Relaxed structures from a DFT study of Si on B's site next to a vacancy of B in BN (F-43m)

They can include metastable forms, forms that only their symmetry keeps from distorting, and reference structures, such as a clean host or a free molecule. Many lattices were held, and may come from another functional. Learned potentials proposed many of the starting structures, and made any amorphous part.

A supercell with the defect (106 B, 108 N and 1 Si atoms, charge -1, net moment 1 μB), relaxed in HSE06:
215
Lattice="0 10.8294 0 -10.8294 0 0 0 0 10.8294" pbc="T T T"
B -7.233 0.002 0.003
B -3.608 0.002 0.002
B -5.413 1.806 0.002
B -1.805 1.804 -0.001
B -7.215 3.605 0.003
B -3.611 3.61 -0.001
B -0.001 3.603 0.001
B -9.02 5.392 0.032
B -1.811 5.414 0.001
B -7.204 7.24 0.038
B -0.022 7.224 0.032
B -9.004 9.04 0.038
B -5.412 9.011 0.003
B -1.809 9.029 0.003
N -9.928 0.905 0.904
N -6.313 0.914 0.915
N -2.706 0.905 0.904
N -8.122 2.707 0.905
N -4.51 2.708 0.904
N -0.904 2.707 0.903
N -9.929 4.5 0.915
N -6.315 4.509 0.906
N -2.708 4.511 0.903
N -8.119 6.296 0.934
N -4.51 6.316 0.904
N -0.914 6.315 0.915
N -9.948 8.125 0.934
N -6.294 8.122 0.934
N -2.708 8.122 0.905
N -4.501 9.931 0.915
N -0.905 9.929 0.906
N -8.122 9.95 0.934
B -9.023 0.009 1.816
B -5.412 0.002 1.811
B -1.806 0.001 1.805
B -7.22 1.808 1.81
B -3.61 1.805 1.805
B 0 1.804 1.804
B -9.024 3.603 1.812
B -5.413 3.609 1.805
B -1.806 3.609 1.804
B -7.219 5.408 1.816
B -3.61 5.414 1.803
B -0.002 5.413 1.813
B -9.026 7.218 1.816
B -5.406 7.221 1.816
B -1.811 7.22 1.812
B -7.213 9.031 1.815
B -3.606 9.024 1.81
B -0.007 9.025 1.817
N -8.123 0.911 2.714
N -4.51 0.905 2.71
N -0.905 0.905 2.706
N -9.929 2.708 2.708
N -6.315 2.708 2.709
N -2.707 2.707 2.707
N -8.121 4.506 2.715
N -4.509 4.509 2.706
N -0.904 4.511 2.709
N -9.93 6.314 2.715
N -6.312 6.313 2.713
N -2.707 6.315 2.708
N -8.12 8.124 2.712
N -4.503 8.121 2.714
N -0.909 8.123 2.715
N -9.931 9.932 2.713
N -6.312 9.932 2.715
N -2.707 9.929 2.709
B -7.219 0.004 3.615
B -3.612 -0.001 3.613
B -0.003 0.005 3.609
B -9.026 1.809 3.61
B -5.415 1.803 3.613
B -1.807 1.805 3.609
B -7.218 3.607 3.61
B -3.609 3.608 3.609
B -0.001 3.61 3.61
B -9.022 5.415 3.614
B -5.409 5.411 3.609
B -1.805 5.414 3.61
B -7.214 7.222 3.613
B -3.605 7.218 3.61
B 0 7.222 3.614
B -9.023 9.03 3.613
B -5.411 9.025 3.615
B -1.808 9.026 3.61
N -9.933 0.913 4.503
N -6.316 0.904 4.513
N -2.71 0.904 4.511
N -8.122 2.711 4.506
N -4.511 2.705 4.511
N -0.905 2.71 4.509
N -9.928 4.513 4.512
N -6.312 4.503 4.505
N -2.705 4.509 4.509
N -8.119 6.316 4.511
N -4.501 6.311 4.503
N -0.902 6.316 4.512
N -9.928 8.125 4.511
N -6.311 8.122 4.509
N -2.703 8.122 4.506
N -8.123 9.933 4.509
N -4.51 9.928 4.513
N -0.911 9.932 4.505
B -9.028 0.016 5.407
B -1.81 0.003 5.414
B -7.225 1.806 5.412
B -3.614 1.801 5.416
B -0.003 1.809 5.411
B -9.023 3.605 5.408
B -5.412 3.605 5.413
B -1.806 3.609 5.413
B -7.207 5.41 5.404
B -3.605 5.411 5.411
B 0.001 5.416 5.412
B -9.012 7.232 5.418
B -5.398 7.216 5.407
B -1.809 7.221 5.408
B -7.214 9.03 5.421
B -3.608 9.019 5.412
B -0.005 9.037 5.404
B -5.424 10.821 5.425
N -8.126 0.926 6.294
N -4.514 0.9 6.318
N -0.911 0.911 6.31
N -9.932 2.713 6.311
N -6.315 2.705 6.315
N -2.708 2.706 6.314
N -8.119 4.5 6.304
N -4.504 4.503 6.31
N -0.901 4.513 6.315
N -9.924 6.321 6.316
N -6.295 6.295 6.281
N -2.701 6.312 6.311
N -8.114 8.13 6.31
N -4.488 8.118 6.294
N -0.915 8.126 6.304
N -9.949 9.95 6.281
N -6.32 9.924 6.316
N -2.709 9.929 6.315
B -0.003 0.016 7.211
B -9.029 1.803 7.213
B -5.421 1.796 7.222
B -1.809 1.806 7.217
B -7.214 3.601 7.218
B -3.608 3.605 7.217
B -0.002 3.608 7.215
B -9.014 5.394 7.194
B -5.399 5.412 7.211
B -1.806 5.413 7.215
B -7.139 7.247 7.2
B -3.611 7.215 7.213
B -0.021 7.23 7.194
B -5.439 8.992 7.239
B -1.814 9.03 7.218
B -8.997 9.105 7.2
B -7.252 10.805 7.239
B -3.619 10.823 7.222
N -6.234 8.047 8.049
N -8.197 10.01 8.049
N -9.95 0.927 8.117
N -6.32 0.901 8.124
N -2.711 0.906 8.121
N -8.121 2.706 8.121
N -4.509 2.703 8.121
N -0.909 2.712 8.12
N -9.925 4.511 8.12
N -6.3 4.497 8.12
N -2.702 4.506 8.12
N -8.046 6.255 8.056
N -4.488 6.294 8.117
N -0.903 6.319 8.12
N -2.708 8.123 8.121
N -9.99 8.198 8.056
N -4.514 9.924 8.124
N -0.918 9.945 8.12
B -1.813 0.008 9.024
B -7.219 1.794 9.025
B -3.61 1.805 9.022
B -0.004 1.808 9.017
B -9.021 3.604 9.025
B -5.406 3.602 9.024
B -1.81 3.604 9.022
B -7.181 5.393 9.026
B -3.607 5.411 9.017
B -0.02 5.394 9.026
B -5.433 7.24 8.987
B -1.81 7.223 9.024
Si -8.941 7.303 9.043
B -3.62 9.025 9.025
B -0.022 9.064 9.026
B -9.005 10.811 8.987
B -5.421 10.823 9.011
N -8.122 0.903 9.926
N -4.504 0.91 9.931
N -0.905 0.906 9.928
N -9.928 2.709 9.927
N -6.314 2.706 9.929
N -2.708 2.706 9.927
N -8.119 4.508 9.93
N -4.508 4.509 9.927
N -0.913 4.502 9.927
N -6.316 6.317 9.929
N -2.706 6.316 9.927
N -4.512 8.122 9.926
N -0.906 8.125 9.93
N -9.928 9.928 9.93
N -2.709 9.93 9.929
N -9.98 6.264 9.976
N -6.22 10.024 10.034
N -8.086 8.158 10.123
B -9.022 1.799 10.824
B -5.416 5.42 10.826
B -3.616 7.222 10.824
B -10.824 10.828 10.826
